Simulation summary

* Al (space group Fm-3m), Mn-O pair (Mn on Al's site and interstitial O), 108-site supercell, 2.06 Å apart, sharing no host neighbours, O beside 3 Al: r2SCAN magnetic moment on the Mn atom 3.46 Bohr magnetons, magnetic moment on the O atom 0.01 Bohr magnetons
* hexagonal Si<sub>2</sub>Ta (space group P6<sub>2</sub>22), manganese diffusing by the vacancy mechanism, substitutional on the Ta site, paired with V_Ta: RPBE on r²SCAN geometries Mn magnetic moment at the saddle point 1.68 Bohr magnetons
* cubic Cu (space group Fm-3m), Mn solute atom at the (111) surface, unreconstructed vicinal (557), A-type steps, 12.4 Å terraces, Mn substituting for a step-edge Cu atom, one per 7.6 Å of step length: PBEsol magnetic moment on the Mn atom 4.0 Bohr magnetons
* TiAlN2 (space group I41/amd), Mn on Al's site, an ordered alloy: PBEsol on r²SCAN geometries magnetic moment on the Mn atom 2.69 Bohr magnetons